Computed values

With optB88-vdW//rev-vdW-DF2, we obtain for atomic I adsorbed on Ir(111) precovered with 11.6 F per nm² (1.03 nm² cell) (remark: the same calculation in rev-vdW-DF2 missed its lab check on clean surfaces) an adsorption energy E_ads (negative = bound) of -3.60 eV and an adsorption energy difference from the bare surface (positive if weaker) of -0.58 eV.
Calculations on HI(ads) on Cl-precovered Rh(111) with an Cl areal density of 7.0 × 10^14 cm⁻² (in-plane cell area 1.01 nm²) with rev-vdW-DF2 (remark: this method missed its lab check on clean surfaces; an adsorbed state may be short-lived) yield an adsorption energy E_ads (negative = bound) of -0.37 eV and an adsorption energy difference from the bare surface (positive if weaker) of 0.39 eV.
With r2SCAN+rVV10//rev-vdW-DF2, we obtain for MoCl4(ads) on B-precovered Mo(321) with an B areal density of 16.2 × 10^14 cm⁻² (in-plane cell area 1.11 nm²) (remark: the same calculation in rev-vdW-DF2 missed its lab check on clean surfaces; a pose with a barely broken bond is lower; an adsorbed state may be short-lived; it may split as it lands; the search may have missed a lower arrangement of the layer) an adsorption energy E_ads (negative = bound) of -3.32 eV and an adsorption energy difference from the bare surface (positive if weaker) of 2.89 eV.
Calculations on ZrCp(NMe2)3 adsorbed on Si(100)-(2×1), with one F on each dimer atom (coverage 0.85 per nm², intact) with ωB97M-V//r2SCAN+rVV10 (remark: not checked against measurements; at best metastable, as a reacted form is lower in r2SCAN+rVV10) yield an adsorption energy (negative if bound) of -1.70 eV.
With r2SCAN+rVV10//rev-vdW-DF2, we obtain for Ru(cymene)(chd) adsorbed on Ru(10-15) precovered with 5.9 O per nm² (1.69 nm² cell, chd: 1,3-cyclohexadiene, cymene: p-cymene) (remark: the same calculation in rev-vdW-DF2 missed its lab check on clean surfaces; the layer rearranges into a higher form than its reference, and a lower one may exist; an adsorbate's ring lies on the surface, and has nearly left its metal; an adsorbed state may be short-lived; it may split as it lands; the search may have missed a lower arrangement of the layer) an adsorption energy E_ads (negative = bound) of -3.75 eV and an adsorption energy difference from the bare surface (positive if weaker) of 2.64 eV.
Calculations on WCl5 on clean Pt(111) (intact molecule, surface coverage 0.94 nm^-2) with r2SCAN+rVV10 (remark: this method missed its lab check; the program warned about an electronic state) yield an adsorption energy (negative if bound) of -2.95 eV.
Calculations on Ti(OiPr)4 adsorbed on fluorinated rutile TiO2(110), with 5.2 terminal F and 5.2 bridging F per nm² (intact molecule, surface coverage 0.65 nm^-2) with RPBE-D3//r2SCAN+rVV10 (remark: not checked against measurements; partly dissociated, with a bond stretched by over 18%; depends on the slab's thickness; the surface is metastable, as it has a lower form; at best metastable, as a reacted form is lower in r2SCAN+rVV10) yield an adsorption energy (negative if bound) of -0.71 eV.
Calculations on OH adsorbate on Si–H-functionalized α-cristobalite SiO2(101) (Si–H: 4.9 nm⁻²) (intact molecule, surface coverage 0.61 nm^-2) with ωB97M-V//r2SCAN+rVV10 (remark: not checked against measurements; at best metastable, as a reacted form is lower in r2SCAN+rVV10) yield an adsorption energy (negative if bound) of -0.11 eV.